Calculated properties

[HSE06-D3(BJ)//r2SCAN+rVV10 with a CCSD(T) cluster correction] α-quartz SiO₂(0001) (bare, siloxane-bridged surface, no silanols), etch step (*O)2SiF2 + HF(g) + NH3(g) → (*O)SiF3 + *OH + NH3(g) (HF breaking the Si-O back bond, with NH3 as the proton's relay; once the site has reacted with 2 HF), 1.44 nm² cell (remark: not checked against measurements; a better way to the gas may need less): E_des of the gaseous product = 0.69 eV
[r2SCAN on HSE06 geometries] monoclinic HfO2 (P21/c), Al on Hf's site next to Y on Hf's site, charge -1, spin 1/2, about C1 symmetry, nucleus: O with 3 Hf at 2.04 to 2.13 Å, 4.9 Å from the atom with the most spin (remark: this charge is never the stable one; the sign means little, as η is near 1): e²qQ/h for ¹⁷O = -0.49 MHz